When monolayer ZrS2 on a polar monolayer of CuBiP2S6 (√3×√3 on 1×1 cells, rotated by 30°, the polar layer strained to fit) is calculated with r²SCAN+rVV10 (remark: not checked against measurements), the CuBiP<sub>2</sub>S<sub>6</sub> layer strain (biaxial) is 1.89 %, the absolute electrostatic potential step across an isolated CuBiP<sub>2</sub>S<sub>6</sub> layer on this lattice is 0.277 V and the ZrS<sub>2</sub> layer strain (biaxial) is 0.00 %.